tetragonal F4O2Rb2Te (I4/m)
functional: evGW@r2SCAN
theoretical band gap: 8.53 eV